AgInSeS (R-3m), 2 + 2 superlattice by DFT (PBEsol) → density 6.795 g/cm³, mean distance to the nearest neighbour 2.714 Å, lattice constant a 3.847 Å, lattice constant c 38.17 Å, mean distance from Se to its 6 nearest neighbours 2.772 Å, mean distance from S to its 6 nearest neighbours 2.693 Å
B4SbAsP2 (Pm), 2 + 2 superlattice by PBEsol+D3(BJ) (remark: doubtful: the gap is so narrow that the bands may be inverted) → hole mass (harmonic mean over directions) 0.340 m_e